compound & symmetry & functional & remark & result \\
\hline
SrCo$_2$GeAs & I4mm, no. 107 & DFT (r2SCAN) & - & Sr 4d PDOS at E$_F$ (states/eV/Sr atom) 0.23; Co 3d PDOS at E$_F$ (states/eV/Co atom) 0.65; Ge 4s PDOS at E$_F$ (states/eV/Ge atom) 0.032; Ge 4p PDOS at E$_F$ (states/eV/Ge atom) 0.22; As 4s PDOS at E$_F$ (states/eV/As atom) 0.022; As 4p PDOS at E$_F$ (states/eV/As atom) 0.24 \\
Ca2RhAs2 & C2/m & DFT (r2SCAN) & - & N(E$_F$) 0.39 per eV per atom \\
Co2AlGe & P4/mmm & DFT (r2SCAN) & - & worst-axis resistivity scaling figure of merit ρ$_0$ × λ 13.1 ×10⁻¹⁶ Ω m²; transport spin polarization P$_t$ 54 % \\
Cs$_2$CuBr$_7$ & I4/mmm, no. 139 & r2SCAN+rVV10 & - & E$_{hull}$ 11 meV/atom; cohesive energy 2.60 eV atom⁻¹; mass density 4.37 g/cc \\
SrPt$_4$Zn$_8$ & I4/mmm, no. 139 & DFT (r2SCAN) & - & G 44.2 GPa; Young's modulus E 118 GPa; Poisson's ratio ν 0.34; mass density 10.9 g/cc; bulk modulus 120 GPa; elastic anisotropy (universal index) 1.3 \\
Y$_3$Ni$_2$Si$_3$ & Cmcm, no. 63 & DFT (r2SCAN) & - & imaginary part of the interband dielectric function at 3 eV 13; imaginary part of the interband dielectric function at 5 eV 9.2 \\
Fe3Co4 & R3m & DFT (r2SCAN) & metallic, and in good metals electrons carry most of the heat & bulk-to-shear modulus ratio 1.90; longitudinal speed of sound 6.30 km/s; S-wave velocity V$_S$ 3.50 km/s; Debye velocity 3.90 km/s; θ$_{Debye}$ 517 K; minimum lattice thermal conductivity 1.5 W/m·K \\
Hf6BSb2 & P-62m & DFT (r2SCAN) & - & average Bader volume of Hf 17.3 Å^3; average Bader volume of B 16.3 Å^3; average Bader volume of Sb 28.6 Å^3 \\
Dy(OH)$_2$Cl & P2$_1$/m, no. 11 & r2SCAN+rVV10 & - & ΔE(VB1–VB2) 0.08 eV \\
NpI$_2$Br & C2/m, no. 12 & r2SCAN+rVV10 & - & net magnetization 1.00 Bohr magnetons per atom \\
Cr2P3TeO12 & Cc & r2SCAN+U & - & average Bader volume of Cr 7.7 Å^3; average Bader volume of P 2.8 Å^3; average Bader volume of Te 22.0 Å^3; average Bader volume of O 15.0 Å^3 \\
Ba$_2$(C$_3$O$_3$N$_3$)(OCN) & P-1, no. 2 & hybrid DFT (HSE06) & - & computed E$_g$ (direct) 5.77 eV; computed band gap with SOC 5.74 eV \\
La3Pt3Si7 & Amm2 & DFT (r2SCAN) & - & average La Bader charge 1.56 e; average Pt Bader charge -1.91 e; average Si Bader charge 0.15 e \\
C$_5$H$_6$AgNO$_3$ & P2$_1$/c, no. 14 & r2SCAN+rVV10 & - & average Ag Bader charge 0.66 e; average C Bader charge 0.72 e; average O Bader charge -1.24 e; average N Bader charge -1.31 e; average H Bader charge 0.13 e \\
Y$_{10}$C$_3$Bi$_4$ & I4/mmm, no. 139 & r2SCAN+rVV10 & - & unscreened free-carrier plasma energy ħω_p 3.24 eV; unscreened plasma energy (minimum over polarisation directions) 1.80 eV; lowest plasmon energy 14.77 eV; percentage of solar radiation absorbed by an opaque slab 53 %; daylight transmittance of a 10 nm film 53 %; width of the hyperbolic frequency range 0.00 eV \\
Ba$_2$CrHO$_3$ & Immm, no. 71 & r2SCAN shifted to the HSE06 gap & - & refractive index n$_a$ at 589 nm 2.30; n$_b$(589 nm) 2.09; real part of the refractive index for E ∥ c at 589 nm 2.10 \\